Simulation summary

PBE predicts that Ga substituting for Sb in Hf3Sb (P63/mmc) (1 in 6) has a substitutional energy of -0.01 eV.
AM05 predicts that a Zn dopant on a Li site in LiPd2Sn (Fm-3m) (1 out of 8) (remark: doubtful: it includes the strain energy of another functional's geometry) has a substitutional energy of 0.31 eV.
PBEsol gives a Te dopant on an As site (next to 3 Al and 1 Ga) in Ga2AlAs2Sb (P3m1) (1 out of 8) (remark: doubtful) a substitutional energy of 0.70 eV.
PBE predicts that an Al dopant on a Mg site in Mg3Ni3As4 (R3m) (1 out of 9) (remark: doubtful: it includes the strain energy of another functional's geometry) has a substitutional energy of 0.66 eV.
MACE-MPA-0 (machine-learned potential) gives a Si dopant on an As site in boron subarsenide (B6As) (1 out of 4) a substitutional energy of 0.12 eV.
SevenNet-0+D3(BJ) (machine-learned potential) predicts that an Al dopant on a Ge site (6-fold site) in ordered Ge1.5Si1.5N4 (Imm2) (1 out of 6) has a substitutional energy of -1.59 eV.
r2SCAN predicts that Sn substituting for Pb in Li4Au2GaPb (R3m) (1 in 4) (remark: doubtful: it includes the strain energy of another functional's geometry) has a substitutional energy of -0.44 eV.
PBE gives Ba substituting for Sr in Sr2HfO4 (Pbam) (1 in 8) a substitutional energy of 0.78 eV.
r2SCAN predicts that a N dopant on a C site (site 1 of 3) in ZrTa5C6 (P-3m1) (1 out of 24) (remark: doubtful: it includes the strain energy of another functional's geometry) has a substitutional energy of -1.42 eV.
SevenNet-0 (machine-learned potential) predicts that a Si dopant on a Ga site (next to 3 As and 1 P) in ordered Ga0.5Al0.5P0.5As0.5 (P3m1) (1 out of 8) has a substitutional energy of 0.56 eV.
PET-OMat-S (machine-learned potential) gives a Ga dopant on a Si site (5-fold site) in LaRhSi3 (I4mm) (1 out of 15) a substitutional energy of 0.15 eV.
rev-vdW-DF2 gives a Bi dopant on a Ge site in ordered Ge0.5Si0.5C (P-6m2) (1 out of 9) a substitutional energy of 3.42 eV.